Computed values

compound	space group	case	method	result	experimental value
CdZr2N	R-3m	-	PBEsol	calculated electronic band gap 0.00 eV	-
stannite Cu2CdSnSe4	I-42m	+3% uniaxial strain along [001]	HSEsol	calculated electronic band gap 0.65 eV	unstrained Cu2CdSnSe4 (I-42m): band gap = 0.9 eV
NbPtMo2Se8	Pmm2	-	r²SCAN+D3(BJ)	ΔHf -0.55 eV per atom	-
BiSbAs₂	R3m	-1% uniaxial strain along [1-100]	HSEsol	calculated electronic band gap 0.00 eV	-
AsSBr	P-1	at 4 GPa	DD-r²SCANH	calculated electronic band gap 1.73 eV	AsSBr (phase not stated) at ambient pressure: band gap = 2.5 eV (thermal gap from conductivity, conductivity versus temperature)
rubidium manganese iodide Rb₂MnI₄	I4/mmm	-0.75% biaxial strain in the (001) plane	r2SCAN	net magnetization 0.00 μ_B/atom	-
LiAg₂SbS₄	I-4	-	DD-r²SCANH	calculated lowest direct band-gap energy E_dir 2.307 eV	-
CdHgSnSiBi₄	I-4	-	LDA	cell volume per atom 34.1 Å3/atom	-
HfTeS₄	C2/m	-	PET-OMAD-S+D3(BJ) (machine-learned potential)	arithmetic mean of the Voigt and Reuss shear moduli 28.99 GPa; modulus of elasticity (Hill average) 70.69 GPa; polycrystalline Poisson's ratio ν (Hill average) 0.219	-
lead manganese fluoride PbMnF₆	R-3m	-	r²SCAN+rVV10	cell volume per atom 12.4 Å3/atom	-
Ti₂TaAl₃ intermetallic	Cmmm	-	LDA	ΔHf -0.37 eV per atom	-
Zr₂S₄Br₃Cl	P1	-	SevenNet-0+D3(BJ) (machine-learned potential)	cell volume per atom 24.4 Å3/atom	-
K2GaO2F	P-3m1	-	HSE06	CBM effective mass 0.40 mₑ	-
cesium strontium magnesium sulfide Cs₂SrMg₂S₄	C2/m	-	PBEsol	εs 8.9	-
LaNaOS	P4/nmm	-	SevenNet-l3i5 (machine-learned potential)	lowest Γ-point phonon frequency excluding acoustic modes (imaginary reported as negative) 58.97 cm^-1	-
Ge5SSe2Te2	R3m	+2% biaxial strain in the (0001) plane, other dimensions held	r2SCAN	calculated lowest direct band-gap energy E_dir 0.791 eV	-